Crystal  Space group  Case  Theory  Result
monoclinic WNiO4  P2/c  element: H  r2SCAN+U  average H binding energy at interstitial sites -0.13 eV per atom; volumetric strain ΔV/V0 due to filling with H 5.2 %; hydrogen uptake in atoms per formula unit 1
orthorhombic GaZnNi4  Amm2  element: H  r2SCAN  average H binding energy at interstitial sites 0.34 eV per atom; volumetric strain ΔV/V0 due to filling with H 2.9 %; ΔE vs. competing phases (H-filled host) -12 meV per atom; absolute value of the volume change per inserted hydrogen atom 2.0 Å³; average binding energy Eb of the hydrogen filling the structure 0.34 eV
Zr2Rh  I4/mcm  element: H  r2SCAN  average H binding energy at interstitial sites 0.74 eV per atom; volumetric strain ΔV/V0 due to filling with H 1.1 %; hydrogen uptake in atoms per formula unit 0.5; ΔE vs. competing phases (H-filled host) 35 meV per atom; ΔV per inserted H atom 1.3 Å³
Ti2FeCu2  I4/mmm  element: H  r2SCAN  average H binding energy at interstitial sites 0.19 eV per atom; volumetric strain ΔV/V0 due to filling with H 8.4 %; hydrogen uptake in atoms per formula unit 2; ΔE vs. competing phases (H-filled host) 136 meV per atom; ΔV per inserted H atom 2.8 Å³
orthorhombic Al2CuCa  Cmcm  element: H  r2SCAN  average H binding energy at interstitial sites 0.19 eV per atom; volumetric strain ΔV/V0 due to filling with H 0.8 %; hydrogen uptake in atoms per formula unit 0.5; ΔE vs. competing phases (H-filled host) 53 meV per atom; absolute value of the volume change per inserted hydrogen atom 1.3 Å³
hexagonal Ni4CaB  P6/mmm  element: H  r2SCAN  average H binding energy at interstitial sites 0.50 eV per atom; volumetric strain ΔV/V0 due to filling with H 1.8 %; hydrogen uptake in atoms per formula unit 0.5; ΔE vs. competing phases (H-filled host) 14 meV per atom; absolute value of the volume change per inserted hydrogen atom 2.7 Å³
orthorhombic Al2PdYb  Cmcm  -  r2SCAN  average H binding energy at interstitial sites 0.16 eV per atom; volumetric strain ΔV/V0 due to filling with H 3.2 %; hydrogen uptake in atoms per formula unit 2; ΔE vs. competing phases (H-filled host) 156 meV per atom; average binding energy Eb of the hydrogen filling the structure 0.16 eV
tetragonal Ni4TaTi  P4/mmm  element: H  r2SCAN  average H binding energy at interstitial sites 0.16 eV per atom; volumetric strain ΔV/V0 due to filling with H 2.8 %; hydrogen uptake in atoms per formula unit 1; ΔE vs. competing phases (H-filled host) 93 meV per atom; absolute value of the volume change per inserted hydrogen atom 2.1 Å³
monoclinic V2MnO7  C2  element: H  r2SCAN  average H binding energy at interstitial sites 0.99 eV per atom; volumetric strain ΔV/V0 due to filling with H 17.9 %; hydrogen uptake in atoms per formula unit 2; ΔE vs. competing phases (H-filled host) 21 meV per atom; average binding energy Eb of the hydrogen filling the structure 0.99 eV
tetragonal Sn2MgGd2  P4/mbm  element: H  r2SCAN  average H binding energy at interstitial sites 0.35 eV per atom; volumetric strain ΔV/V0 due to filling with H -1.2 %; hydrogen uptake in atoms per formula unit 0.5; ΔE vs. competing phases (H-filled host) 14 meV per atom; absolute value of the volume change per inserted hydrogen atom 3.2 Å³
cubic InNi4Lu  F-43m  element: H  r2SCAN  average H binding energy at interstitial sites 0.16 eV per atom; volumetric strain ΔV/V0 due to filling with H 5.4 %; hydrogen uptake in atoms per formula unit 1; ΔE vs. competing phases (H-filled host) 17 meV per atom; absolute value of the volume change per inserted hydrogen atom 4.5 Å³
hexagonal InPtU  P-62m  element: H  r2SCAN  average H binding energy at interstitial sites 0.18 eV per atom; volumetric strain ΔV/V0 due to filling with H 3.1 %; hydrogen uptake in atoms per formula unit 0.67; ΔE vs. competing phases (H-filled host) 32 meV per atom; ΔV per inserted H atom 3.1 Å³